Calculated properties

[HSE06] CsBaNbO4 [No. 11]: calculated band gap = 5.92 eV
[HSE06] KAgPuSe3 [No. 63]: calculated band gap = 0.95 eV